Calculated properties

| crystal | system | theory | remark | bond dissociation enthalpy at 298 K [kJ mol⁻¹] |
|---|---|---|---|---|
| the gas-phase reaction Cu(hfac)(PMe3) → Cu(hfac) + PMe3 | hfac: hexafluoroacetylacetonato | CCSD(T)//PBE0-D3(BJ) | - | 194.2 |
| the gas-phase reaction Hf(NH2)(NMe2)3 → Hf(NH2)(NMe2)2 + NMe2 | - | ωB97M(2)//PBE0-D3(BJ) | not checked against measurements | 394.5 |
| gas-phase reaction IrCl → Ir + Cl | - | CCSD(T)//PBE0-D3(BJ) | not checked against measurements; spin-orbit coupling is treated only roughly | 314.7 |
| the gas-phase reaction BMe2(hfac) → BMe2 + hfac | hfac: hexafluoroacetylacetonato | r²SCAN-D4//PBE0-D3(BJ) | not checked against measurements | 528.0 |